First-principles data

Q: What does r²SCAN+D3(BJ) give for Y2Rh2In in Immm, #71?
A: The calculated bandgap energy is 0.00 eV.

Task: estimate the r²SCANh result for BeHg3S2Se2 in Fmm2, #42.
Answer: calculated bandgap energy 1.06 eV

Q: What does DFT-PBEsol give for Y3ZnAl3Si2 in P-62m?
A: The electron-phonon resistivity at 300 K is 48.4 uOhm cm.

Task: estimate the DFT-PBEsol result for ordered AgSbSe0.5S2.5 in Cm, #8.
Answer: calculated bandgap energy 0.00 eV

Task: estimate the optPBE-vdW result for CaAuAs in P-6m2, #187 (+1.5% uniaxial strain along [1-100]).
Answer: mean atomic volume 23.6 Å3/atom

Q: What does DFT-r2SCAN give for YSeO in Cmce (remark: doubtful)?
A: The CBM effective mass is 0.41 m_0.

Task: estimate the DFT-PBEsol result for SnCd5Se5Te in P3m1.
Answer: calculated bandgap energy 0.00 eV

Task: estimate the r²SCAN+rVV10 result for GeS2 in P41212.
Answer: calculated bandgap energy 2.02 eV
In experiments on GeS2 (amorphous), the optical gap is 3.15 eV.